N3≡Ga• dangling bond near the SiO2/Al0.25Ga0.75N polar-face interfaces, 0.6 Å into the Al0.25Ga0.75N from interface 1, the metal face, (0001), of Al0.25Ga0.75N against SiO2, total charge 0, reaction: Ga• + HCl → Ga-Cl + H by r2SCAN+rVV10 (remark: one path at one site in one model; the released atom ends up bonded, not free; an end point may not be fully relaxed; may include a change elsewhere in the stack; not checked against measurements) → energy of the final state with respect to the neutral dangling bond plus free HCl -0.51 eV, asymptotic reaction energy (separated reactants to separated products) 0.52 eV
a Ga dangling bond (backed by two As and one O) near the interface of Al2O3 on Ga-terminated GaAs(001), 0.5 Å into the GaAs from interface 2, the lower cation-terminated (001) face of GaAs against Al2O3, total charge 0, reaction: among the atoms of Ga• + HCl, a step that breaks Ga-As, O-Al, O-Al and O-H and forms Ga-H, Al-O and O-Al by DFT-r2SCAN (remark: one path at one site in one model; an end point may not be fully relaxed; may include a change elsewhere in the stack; the path dips below its end; not checked against measurements) → energy of the final state with respect to the neutral dangling bond plus free HCl -0.17 eV
Si DB backed by three O atoms near the Si0.75Ge0.25(001)/SiO2 interface, Si0.75Ge0.25 strained to Si, 3.6 Å into the amorphous SiO2 from interface 2, total charge 0, reaction: Si• + HCl → Si-Cl + H by RPBE (remark: one path at one site in one model; the released atom ends up bonded, not free; an end point may not be fully relaxed; not checked against measurements) → energy of the final state with respect to the neutral dangling bond plus free HCl -0.95 eV, asymptotic reaction energy (separated reactants to separated products) -0.04 eV